Simulation summary

## supported Ag_6 cluster on a single layer of WSe2, energetically preferred 3D or upright adsorption geometry
r2SCAN+rVV10 results
shortest Ag-Ag distance in the cluster: 2.69 Å
d_min(Se_surf): 2.73 Å
net Bader charge of the cluster: 0.25 e
total Hirshfeld spin moment of the cluster: 0.0 μ_B
cluster/support interaction energy with the isolated cluster kept at its adsorbed geometry (positive for attraction): 2.25 eV

## ZnO in No. 186, prism-plane stacking fault with (11-20) fault plane, fault vector 1/2[1-101]
PBEsol on r2SCAN geometries results
remark: not checked against measurements
fault energy per unit area: 487 mJ/m²

## BHCl_ads on rhodium (211)
r2SCAN+rVV10//rev-vdW-DF2 results
remark: the same calculation in rev-vdW-DF2 missed its lab check; some starts fell apart, so it may be short-lived; the slab's lower magnetic state isn't used
ΔE_form with BH3, HCl and H2 gases as the energy reference: -3.62 eV

## AlCl* and CH3CH(CH2)CH3* formation from Al(CH3CH(CH2)CH3)Cl* on the RhAl(110) surface terminated by aluminum and rhodium
r2SCAN+rVV10//rev-vdW-DF2 results
remark: this method puts whole depositions too far uphill
energy change of the surface reaction, each species adsorbed on its own: -0.04 eV

## TiN (100), bare, bis(ethylcyclopentadienyl)ruthenium adsorbed on a full inhibitor layer of pyridine (bound by pyridine → C5H4N* + ½ H2; 4.5 per nm²), slab cell with a surface area of 1.78 nm²
optB88-vdW//r2SCAN+rVV10 results
remark: not checked against measurements
energy change on adsorption of the intact molecule (negative if bound): -0.85 eV

## gaseous MoBr2(CO)3, name: dibromotricarbonylmolybdenum
ωB97X-D3(BJ) results
remark: a ground state's spin is unsure
shortest center-to-ligand Mo-Br distance: 2.427 Å
longest Mo(center)–Br(ligand) distance: 2.473 Å
shortest center-to-ligand Mo-C distance: 1.979 Å
longest Mo(center)–C(ligand) distance: 2.000 Å
angle subtended at Mo by two Br atoms: 124 °
minimum Br-Mo-C angle: 84 °

## *MoH2 + *H → *MoH + *H2 on Mo(110)
RPBE//rev-vdW-DF2 results
remark: only an estimate, as no saddle converged
activation barrier from reactants adsorbed at infinite separation: 1.18 eV

## clean W(110) surface, full inhibitor layer of methanesulfonic acid (bound by MeSO3H → CH3SO3* + ½ H2), 1.48 nm² supercell, coverage of 6.1 molecules/nm²
RPBE//r2SCAN+rVV10 results
remark: r2SCAN+rVV10 missed its lab check on layers' densities and losses
average reaction energy per molecule: -0.58 eV
ΔE for re-adding the most weakly bound molecule to the layer: 1.41 eV